DFT results

| compound | method | remark | E^f [eV] |
|---|---|---|---|
| polar HfO2 with an O_3c vacancy next to Mg (Δμ(O) = −4.5 eV) | VASP (HSE06 single points, Freysoldt) | Fermi level 2 eV below the conduction edge | 1.99 |